Compound  Space group  Functional  Result
ZrTi₅Mn₄  P4/mmm  DFT-r2SCAN  wavelength of the reflectance dip 440 nm; reflectance at the local minimum of the reflection spectrum 50 %
SrAu₂BiSb  P2₁/m  r²SCAN+rVV10  Sr 4d PDOS at E_F (states/eV/Sr atom) 0.16; Au 5d PDOS at E_F (states/eV/Au atom) 0.067; Bi 6s PDOS at E_F (states/eV/Bi atom) 0.036; Bi 6p PDOS at E_F (states/eV/Bi atom) 0.42; Sb 5s PDOS at E_F (states/eV/Sb atom) 0.014; Sb 5p PDOS at E_F (states/eV/Sb atom) 0.24
NpBPO  Pmc2₁  DFT-r2SCAN  per-atom electron population of the occupied P(3p) states 3.5; occupied P 3p band center relative to the Fermi level -3.80 eV; per-atom electron population of the occupied O(2p) states 4.7; occupied O 2p band center relative to the Fermi level -6.31 eV
Cs₂SrV₃F₁₂  C2/m  r²SCAN+U  magnetisation μ_0M 0.27 T
Y2NiCoO6  R-3  DFT-HSE06  theoretical minimum direct band gap 2.07 eV
Rh3CuAl4  Pmmm  DFT-r2SCAN  distance between the nearest copper and aluminum atoms 2.57 Å; distance between the nearest rhodium and aluminum atoms 2.57 Å
TmScO₂Se  P2₁/m  DFT-r2SCAN  valence-band separation E_v1 − E_v2 0.29 eV
La₆SnS₄  Cmcm  r²SCAN+rVV10  interstitial electron count per f.u. 0.02
Zr₃TiO₈  I4̄2m  r²SCAN shifted to the HSE06 gap  photon energy at which the direct absorption coefficient reaches 1 μm⁻¹ 5.22 eV; theoretical blueshift of the absorption onset from the bandgap 0.09 eV; photon energy at which the direct absorption coefficient reaches 10 μm⁻¹ 5.36 eV; direct contribution to the absorption coefficient at 589 nm 0.00 per μm; maximum theoretical PV efficiency for a 0.5-micrometer-thick absorber (direct absorption only) 0.0 %
Na₂YGaCl₆  R3  r²SCAN+rVV10  conduction-band effective mass parallel to the ab plane 2.6 m_e; electron effective mass along c 3.3 m_e
Ni2AuZn3  P4/mmm  DFT-r2SCAN  formation energy from the elements -0.23 eV atom⁻¹
Co₃Rh  Pm3̄m  DFT-r2SCAN  lightness (L*) 85; CIE 1976 a* coordinate -2; CIELAB b* 2; C* (CIELAB color) 3
Rb₂EuMgBi₂  P4̄m2  r²SCAN+rVV10  net magnetic moment μ 0.00 μB per atom
Mg₂NiRuAs₂  Ibam  DFT-r2SCAN  zz component of the Mg electric-field-gradient tensor in its principal axis system -1.35 ×10²¹ V/m²; EFG asymmetry (Mg) 0.18; magnitude of e²qQ/h at the Mg site 6.50 MHz; Mg NQR frequency ν_NQR (highest line) 1.94 MHz; zz component of the Ni electric-field-gradient tensor in its principal axis system 1.95 ×10²¹ V/m²; EFG asymmetry (Ni) 0.88
C15H12F2N4O  P-1  r²SCAN+rVV10  energy above the ground-state hull 326 meV atom⁻¹; cohesive energy of the solid 5.07 eV atom⁻¹; volumetric mass density 1.55 g/cc
Pt₇Cu  Fm3̄m  DFT-r2SCAN  bulk modulus 261 GPa
Ni₃AuSi₆  R3̄m  DFT-r2SCAN  bulk modulus 165 GPa
KNaPb₂F₆  P2₁/c  DFT-r2SCAN  formation energy from the elements -2.69 eV atom⁻¹
PtInGa₃  P2₁/m  DFT-r2SCAN  formation energy from the elements -0.32 eV atom⁻¹
Tl₂Cu₃RhF₁₂  C2/m  DFT-r2SCAN  formation energy from the elements -1.87 eV atom⁻¹
Sc₂HfNi₄Si₄  Immm  DFT-r2SCAN  Drude plasma energy ħΩ_p 2.77 eV; RMS Fermi velocity 2.57 ×10⁵ m/s; ρλ 19.2 ×10⁻¹⁶ Ω m²; lowest free-carrier plasma energy 2.26 eV; max. plasma freq. 3.43 eV; resistivity–mean free path product along the best axis 14.6 ×10⁻¹⁶ Ω m²
TaNi₅Zn₄  P4/mmm  DFT-r2SCAN  formation energy from the elements -0.24 eV atom⁻¹
YScP  I4/mmm  DFT-r2SCAN  formation energy from the elements -1.19 eV atom⁻¹
Mn₂PuSe₄  Cmcm  DFT-r2SCAN  Drude plasma energy ħΩ_p 1.69 eV; RMS Fermi velocity 2.29 ×10⁵ m/s; ρλ 42.1 ×10⁻¹⁶ Ω m²; lowest free-carrier plasma energy 1.41 eV; max. plasma freq. 2.12 eV; resistivity–mean free path product along the best axis 28.8 ×10⁻¹⁶ Ω m²
SrGeV₂O₈  P3̄  DFT-r2SCAN  valence-band separation E_v1 − E_v2 0.00 eV
FrRbI₂  R3̄m  r²SCAN+rVV10  zz component of the I electric-field-gradient tensor in its principal axis system 0.055 ×10²¹ V/m²; EFG asymmetry (I) 0.00; magnitude of e²qQ/h at the I site 0.921 MHz; I NQR frequency ν_NQR (highest line) 0.276 MHz
Zr₆BSb₂  P6̄2m  DFT-r2SCAN  shear modulus 75.8 GPa; Young's modulus 189 GPa; Poisson's ratio (μ) 0.25; volumetric mass density 7.17 g/cc; bulk modulus of elasticity 126 GPa; A^U 0.14
K₄AuHCl₂  P2/m  r²SCAN+rVV10  atomic volume 30.4 Å³ per atom
Na₂Sm₂Ti₃O₁₀  I4/mmm  DFT-r2SCAN  shear modulus 66.2 GPa; Young's modulus 171 GPa; Poisson's ratio (μ) 0.29; volumetric mass density 5.26 g/cc; bulk modulus of elasticity 135 GPa; A^U 0.83
BiMnGaO₅  Pbam  r²SCAN+U  electron effective mass along [100] 1.8 m_e; electron effective mass along c 1.8 m_e; b-axis electron effective mass 2.1 m_e
K3Sr3AlP4  P63mc  r²SCAN+rVV10 shifted to the HSE06 gap  real part of the refractive index at 589 nm with the electric field perpendicular to c 2.92; n (E ∥ c, λ = 589 nm) 2.84
KUSbO₆  Ima2  DFT-r2SCAN  Bader volume averaged over K sites 21.4 Å3; Bader volume averaged over U sites 14.3 Å3; Bader volume averaged over Sb sites 9.0 Å3; Bader volume averaged over O sites 16.1 Å3